At the rev-vdW-DF2 level, orthorhombic AlB$_{3}$N$_{4}$ (Imm2) (at 3 GPa) shows a calculated smallest direct gap of 2.573 eV.

At the MACE-MPA-0 (machine-learned potential) level, rhombohedral TiSi$_{3}$O$_{8}$ (R3m) shows an energy of formation of -3.0 eV per atom.

According to DFT (PBEsol), a sheet of MoWTe3S has an ionization potential of 4.9 eV.

According to PBE+U, monoclinic AgFe$_{3}$F$_{10}$ (Cc) has a lattice constant a of 7.145 Å, a lattice constant b of 12.38 Å, a lattice constant c of 9.963 Å and a β of the conventional cell of 90.10 °.